ScTaN2 [P63/mmc], temperature: 1600 | PET-MAD, by classical dynamics at 300 K | linear expansion coefficient α at 300 K from uMLIP molecular dynamics: 8.2 ppm/°C
Fe4AlSi3 [P4/mmm], temperature: 1600 | PET-MAD, by classical dynamics at 300 K | linear expansion coefficient α at 300 K from uMLIP molecular dynamics: 11.5 ppm/°C
Ta2B [I4/mcm], temperature: 1600 | PET-MAD, by classical dynamics at 300 K | linear expansion coefficient α at 300 K from uMLIP molecular dynamics: 5.5 ppm/°C
NbIrGe [Pnma], temperature: 1600 | PET-MAD, by classical dynamics at 300 K | linear expansion coefficient α at 300 K from uMLIP molecular dynamics: 10.3 ppm/°C
Zr4MoC5 [R-3m], temperature: 1600 | PET-MAD, by classical dynamics at 300 K | linear expansion coefficient α at 300 K from uMLIP molecular dynamics: 7.7 ppm/°C
Fe3O2(O2)3 [R-3m], temperature: 1600 | PET-OMat, by classical dynamics at 300 K | linear expansion coefficient α at 300 K from uMLIP molecular dynamics: 11.8 ppm/°C
Nb2C [Pnma], temperature: 1600 | PET-MAD, by classical dynamics at 300 K | linear expansion coefficient α at 300 K from uMLIP molecular dynamics: 4.9 ppm/°C
CuAg [P4/nmm], temperature: 800 | PET-MAD, by classical dynamics at 300 K | linear expansion coefficient α at 300 K from uMLIP molecular dynamics: 22.9 ppm/°C